Formula; System; Method; Lowest Wiberg bond order from As to the ligand's O; Highest Wiberg bond order from As to the ligand's O; Minimum As–OH Wiberg bond order; As–OH Wiberg bond order (highest value)
monoanion [As(HO2)3(OH)3]⁻ in water solution; "octahedral, singlet, ligand bound by 3 O, protonated at O ×3; ligand, in any protonation state: peroxide"; ωB97M-V/SMD//B3LYP-D4 with no outer waters; 0.52; 0.54; 0.65; 0.66